* bare Ru(0001), ordered monolayer of the alcohol C18H38O (R-OH → RO* + ½ H2, R = octadecyl), 5.29 molecules per nm², 1 per cell: optB88-vdW on rev-vdW-DF2 geometries (remark: not checked against measurements; noisy by about 0.05 eV) substrate workfunction (WF) before SAM deposition 5.31 eV
* bare non-crystalline HfO$_{2}$, surface Hf atom (bonded to 5 O; 1.9 Å below the surface's top heavy atom; one of 3 alike): r2SCAN on r2SCAN+rVV10 geometries (remark: one small patch, and a learned potential made the glass) Bader atomic charge q(Hf) in the electronic ground state 2.57 e, Bader atomic charge q(Hf) in the core-hole final state, hole charge counted 2.72 e, range of initial-state Hf 4f7/2 core-level shifts among like atoms (max − min) 0.56 eV
* perovskite SrTiO3 with 1 Sc for Ti and 1 Nb for Ti in 4 formula units, lowest arrangement found, stress-free, space group P1, pseudocubic axes a ≤ b ≤ c, single domain at 0 K and fixed strain: DFT-PBEsol (remark: the same calculation in r2SCAN+rVV10 missed its lab check; functionals disagree on how polar it is; the cell is polar, so this may be a frozen ferroelectric's response; omits the quantum motion that keeps real SrTiO3 non-polar) large-signal permittivity along c over ±1 MV/cm 117, field-induced polarisation along c at 1 MV/cm, stiffer sense 8.95 μC/cm2, charged energy density at 1 MV/cm along c, in the less polarisable sense 3.94 J/cm³, P(1 MV/cm) − P(0) along c in the softer sense 11.54 μC/cm2, c-axis energy storage density (ESD) at 1 MV/cm for the softer polarity 5.23 J/cm³
* Si dangling bond back-bonded to two Si and one O near the interface of the HfO$_{2}$/SiO$_{2}$/Si(001) stack, 0.5 Å into the Si from interface 4, the lower (001) face of Si against SiO2, total charge 0, reaction: Si-H + H2O → Si-OH + H2: HISS (remark: one path at one site in one model; not checked against measurements) transition-state energy relative to the isolated neutral passivated site and gas-phase H$_{2}$O 1.30 eV
* 4H-silicon carbide, substitutional Y impurity at the Si site, in its lowest form at each charge: hybrid DFT (HSE06) (remark: not checked against measurements) relaxation volume for q = -1, E$_{F}$ at the VBM 14.8 Å^3, defect relaxation volume in charge state -1 at E$_{F}$ = E$_{CBM}$ 14.4 Å^3, formation energy shift per percent of tensile biaxial (001) strain, q = -1, at E$_{F}$ = E$_{V}$ -410 meV/%, strain sensitivity of the charged-state formation energy at the VBM, q = -1, uniaxial tensile stress along [100], signed per unit tensile strain -162 meV/%
* zinc blende GeSi (space group F-43m), substitutional Zn impurity at the Si site, ordered model, charge -2: hybrid DFT (HSE06) distance between Zn and its 4 nearest Ge neighbours 2.38 angstrom, radial force constant k$_{r}$ between Zn and each of its 4 nearest Ge neighbours 6.5 eV/Å²
* SiH3CH2CHCH2 adsorbed on Ni/Si-terminated NiSi(010) (axes b < a < c): rev-vdW-DF2 (remark: this method missed its lab check) adsorption energy E$_{ads}$ (negative = bound) -2.68 eV, formation energy referenced to gas-phase CH$_{4}$, SiH$_{4}$ and H$_{2}$ 0.36 eV
* single gas-phase pair of neutral Ge and Hf atoms, lowest electronic state found, relative to the separate atoms: scalar-relativistic ωB97M-V (remark: not checked against measurements; lacks spin-orbit coupling, which matters here) interaction energy at a separation of 1.6 Å 11.17 eV, interaction energy at a separation of 1.8 Å 3.176 eV, interaction energy at a separation of 2 Å -0.428 eV, interaction energy at a separation of 2.2 Å -1.762 eV
* indium phosphide (InP), P vacancy defect, net spin 0 μB at charge +1 and 1 μB at charge 0: hybrid DFT (HSE06) (remark: one charge is never the lowest (negative U)) offset ΔQ of the potential energy curve minima for charge states +1 and 0 6.76 amu^½ Å, largest single-atom relaxation between charge states +1 and 0 0.57 angstrom
* S in place of one Rh atom in the top plane of the stepped Rh(211) surface: RPBE on rescaled rev-vdW-DF2 geometries (remark: the same calculation in rev-vdW-DF2 missed its lab check on pure metals; reference state: run without spin, though it may be magnetic) E$_{seg}$ (vs. equivalent site 4.5 Å deep, negative when this site is preferred) -2.85 eV
* clean W(110), tetrakis(dimethylamido)hafnium adsorbed on a full inhibitor layer of CF3COOH (bound by CF3COOH → C2OF3* + O* + ½ H2; 3.4 per nm²), less one molecule per cell,, 1.48 nm² cell: transition-state theory on r2SCAN+rVV10 (remark: not checked against measurements; the adsorbed precursor is ionized, so this holds only at about one per cell; with estimated vibrations) Arrhenius activation energy for molecular desorption (250 °C) 1.34 eV, lg(A/s⁻¹) for desorption of the undissociated molecule, T = 250 °C 19.1, log10 of the rate coefficient for molecular desorption in s⁻¹ at 150 °C 3.1, log10 of the rate coefficient for molecular desorption in s⁻¹ at 250 °C 6.2, log10 of the rate coefficient for molecular desorption in s⁻¹ at 350 °C 8.2
* gaseous Ti(GeH3)Cl3⁻, doublet, anion of: trichloro(germyl)titanium: ωB97X-D3(BJ) ∠(Cl–Ti–Ge)_max 106 °
* the gas-phase dissociative ionization e⁻ + As2 → As⁺ + As + 2 e⁻, parent molecule: diarsenic: CCSD(T)//ωB97X-D3(BJ) (remark: an atom's spin-orbit lowering may be too small) reaction threshold energy from thermochemistry at 0 K 13.46 eV
* HZO (HfZrO$_{4}$) (space group Pc), substitutional Y impurity at the Hf site, net spin 1 μB at charge 0 and 0 μB at charge -1: HISS (remark: the same atoms are lower as another defect; such values missed their lab check) effective phonon energy at charge 0, 0/-1 configuration coordinate 28 meV, energy released on relaxing charge state -1 from the equilibrium geometry of charge state 0 to its own 1.43 eV, S$_{HR}$ in charge state -1, from the geometry of charge state 0 42, effective phonon energy at charge -1, 0/-1 configuration coordinate 30 meV, emission linewidth at 0 K for electron capture by the 0 charge state 0.56 eV
* fifth intermediate in the aqueous cleavage of the Si-N bond of SiH(NH2)2-NHSiH3 (a cluster model of hydrogen-rich nitride or polysilazane) by acid hydrolysis with H3O⁺, 3 further explicit waters, etchant at 1 mol/L, associative path; at this point: adduct: B3LYP-D4/C-PCM Si–N distance to the leaving group 2.006 angstrom
* InGaZnO$_{4}$ (amorphous, low density, 4.75 g/cm³), H atom (neighbours In at 1.72 Å (which has 4 O); nearest O at 2.83 and 2.94 Å) at interstitial H (charge -1; as H on metal; nearest metals In at 1.7 Å, Zn at 3.2 Å, Ga at 3.4 Å, Ga at 3.7 Å and Zn at 3.8 Å): DFT (r2SCAN) (remark: such values missed their lab check, which had only other elements; a learned potential made the glass; usually not the lowest form at this charge) ²H quadrupole coupling constant C_Q 0.060 MHz, asymmetry η$_{Q}$ of the quadrupole coupling tensor 0.05
* SiH$_{2}$Cl$_{2}$_ads → SiHCl$_{2}$_ads + H_ads on silicon-terminated tetragonal WSi$_{2}$(112): rev-vdW-DF2 (remark: not checked against measurements) reaction energy for separately adsorbed reactants and products -1.25 eV
* gas-phase reaction cyclo[CH(SiI3)CHCHCHCH] → Cp + SiI3: a collision-limit estimate on ωB97M-V//PBE0-D3(BJ) with Lindemann falloff (remark: not checked against measurements) log10 of the upper-bound rate coefficient in s⁻¹ (300 °C, 100 Pa N$_{2}$ buffer gas) -5.8
* gas-phase dissociative ionization e⁻ + Si(CH2Ph)(OMe)3 → Si(OMe)3 + CH2Ph⁺ + 2 e⁻: r2SCAN-D4//ωB97X-D3(BJ) (remark: not checked against measurements) reaction threshold energy from thermochemistry at 0 K 10.60 eV
* Nb (space group Im-3m), Ru migration by the vacancy mechanism, on Nb's site, paired with a vacancy of Nb: RPBE on r2SCAN geometries (remark: the same calculation in r2SCAN missed its lab check on differences between solutes) intrinsic diffusion activation energy (equilibrium vacancies) 4.00 eV, diffusion activation energy at constant vacancy concentration 1.39 eV
* reaction TiH$_{2}$Cl(g) → TiHCl(g) + H(g): CCSD(T)//ωB97X-D3(BJ) (remark: not checked against measurements) BDE at 0 K 2.62 eV
* transition state for gas-phase oxidative addition of SiH$_{2}$Cl$_{2}$ to W(CO)$_{5}$ to give W(SiH$_{2}$Cl)Cl(CO)$_{5}$, singlet path: ωB97X-V r_Si–Cl (breaking bond) 2.22 angstrom, Si-Cl Mayer bond order (breaking bond) 0.83, r_W–Si (forming bond) 3.00 angstrom, W–Si Mayer bond order (forming bond) 0.31, r_W–Cl (forming bond) 2.58 angstrom, W–Cl Mayer bond order (forming bond) 0.39
* the gas-phase dissociation SiF4(NH3) → SiF4 + NH3: r2SCAN-D4//ωB97X-D3(BJ) (remark: not checked against measurements) BDE at 0 K 0.35 eV
* gaseous Ti(NCO)(OMe)3, name: (isocyanato)trimethoxotitanium: binary-encounter-Bethe (BEB) theory on Hartree-Fock orbitals with an ωB97M-V threshold (remark: not checked against measurements; Hartree-Fock's electronic state may differ from DFT's) 70 eV total electron ionisation (EI) cross-section 19.1 Å², 100 eV total electron ionisation (EI) cross-section 19.4 Å², 200 eV total electron ionisation (EI) cross-section 16.4 Å², 500 eV total electron ionisation (EI) cross-section 10.1 Å², 1000 eV total electron ionisation (EI) cross-section 6.25 Å²
* amorphous W$_{2}$N with one added Hf atom, relaxed from the largest voids, mean over sites: DFT (r2SCAN) (remark: not checked against measurements; a learned potential made the glass) formation energy in the Hf-rich limit (bulk Hf reference) -1.44 eV
* the gas-phase ion-pair formation e⁻ + SnF3(OH) → SnF2(OH)⁺ + F⁻ + e⁻: r2SCAN-D4//ωB97X-D3(BJ) (remark: not checked against measurements) reaction threshold energy from thermochemistry at 0 K 10.71 eV
* interstitial O near the interface of amorphous Al2O3 on amorphous InGaZnO4, 1.5 Å into the amorphous InGaZnO4 from interface 1, bonded to 1 O at charge +2, bonded to 1 Al + 1 Ga at charge -2: hybrid DFT (HSE06) (remark: one site in one model; this method missed its lab check) A$_{iso}$(17O) of the atom with the highest spin population, q = +1 -50.5 MHz
* hydroxylated α-Al2O3(1-102), with 4.1 terminal OH and 4.1 bridging OH per nm², reaction O-H* + SiMe3(NMe2) → O-SiMe3* + HNMe2 (first ligand exchange), 1.22 nm² cell: r2SCAN+rVV10 (remark: not checked against measurements; other bonds change too) adsorption energy before reaction, E(adsorbed) − E(separated) -0.86 eV, reaction energy ΔE, separated reactants → separated products -1.02 eV, energy of reaction from isolated reactants to adsorbed products, before any product desorbs -1.60 eV, desorption energy of the gaseous product 0.59 eV
* clean Mo(110), ordered monolayer of the carboxylic acid C7H6O2 (R-COOH → RCOO* + ½ H2, R = phenyl), 4.77 molecules per nm², 2 per cell: optB88-vdW on rev-vdW-DF2 geometries (remark: this kind of calculation missed its lab check; such changes were mostly too negative; noisy by about 0.05 eV; a carboxylate has bent over, and binds through its carbon too) work function change upon coating -1.34 eV
* SiH$_{3}$Cl(ads) → SiH$_{3}$(ads) + Cl(ads) on CoSi$_{2}$(110) with mixed Co/Si termination: optB88-vdW//rev-vdW-DF2 (remark: not checked against measurements) reaction energy for separately adsorbed reactants and products -0.81 eV
* adsorbed Cu monomer on compressively strained Ta(110) (1.5%, biaxial): transition-state theory on RPBE with r2SCAN+rVV10's prefactor (remark: not checked against measurements) hopping rate per path in the easiest direction at 25 °C 2.9e+07 s⁻¹, hopping rate per path in the easiest direction at 100 °C 2.5e+08 s⁻¹, hopping rate per path in the easiest direction at 250 °C 2.8e+09 s⁻¹, hopping rate per path in the easiest direction at 400 °C 1.1e+10 s⁻¹
* reaction [AgCl(H$_{2}$O)$_{2}$](aq) ⇌ [AgCl(OH)]⁻(aq) + H$_{2}$O + H⁺(aq): LC-ωPBE-D3(BJ)/SMD//B3LYP-D4 with no outer waters and a literature proton hydration energy (remark: the same calculation in ωB97M-V/SMD missed its lab check; the method's mean absolute error on like measurements is 4.1 log units) acid ionization constant (pK_a) at 25 °C 12.5